rev-vdW-DF2 gives HCOOH* → CHOH* + O* on Cp-precovered Rh(111) (1.9 Cp/nm²) (simulation cell of 1.57 nm² in the surface plane) a breaking O-C bond distance at the TS of 2.04 angstrom, an absolute value of the transition-state imaginary frequency, frozen slab of 367 cm-1, a Bader charge on the adsorbate in the transition state (net) of -0.63 e and a zero-point energy correction to the forward activation energy of -0.03 eV.

rev-vdW-DF2 gives HCOOH(ads) → CHOH(ads) + O(ads) on Mo(321) at a Cl precoverage of 7.2 nm⁻² (simulation cell of 1.11 nm² in the surface plane) (remark: the layer rearranges into a higher form than its reference, and a lower one may exist) a breaking O-C bond distance at the TS of 1.86 angstrom, an absolute value of the transition-state imaginary frequency, frozen slab of 422 cm-1, a Bader charge on the adsorbate in the transition state (net) of -1.14 e and a zero-point energy correction to the forward activation energy of -0.04 eV.